* LaY2InO (space group P4/mmm), neutral B interstitial, 30-atom cell, from the pure elements: PBEsol E_form 0.77 eV
* V3Al (space group Fm-3m, No. 225), neutral point defect Va_Al, supercell size: 32 atoms, chemical potential limit: V-rich: PBEsol E_form 2.08 eV
* MgZr4InC2 (space group P-6m2, No. 187), neutral point defect v_In, 32-atom supercell, referenced to the pure elements: r2SCAN+SOC (remark: doubtful: it includes the strain energy of another functional's geometry) E_form 2.71 eV
* Ga7AlAs2Sb6 (space group Cm, No. 8), neutral point defect v_As (next to 4 Ga), 32-atom supercell, referenced to the pure elements: vdW-DF (remark: doubtful: it includes the strain energy of another functional's geometry) E_form 1.88 eV
* SnGe (space group P-1), neutral Sn vacancy (site 2 of 3), 24-atom cell, Ge-rich: optPBE-vdW (remark: doubtful: it includes the strain energy of another functional's geometry) E_form 1.57 eV
* Pd3Bi (space group Pmma), neutral Bi vacancy (site 1 of 2), 32-atom cell, Bi-rich: r2SCAN+SOC (remark: doubtful: it includes the strain energy of another functional's geometry) E_form 2.17 eV
* ordered Sc4.5Al1.5N (space group P-3m1, No. 164), neutral point defect v_Sc (13-fold site), 28-atom supercell, referenced to the pure elements: PET-OMat-S (machine-learned potential) E_form 2.16 eV
* MgZnGa2Al2O8 (space group Imm2, No. 44), neutral point defect H_i, 28-atom supercell, referenced to the pure elements: LDA (remark: doubtful: it includes the strain energy of another functional's geometry) E_form 2.61 eV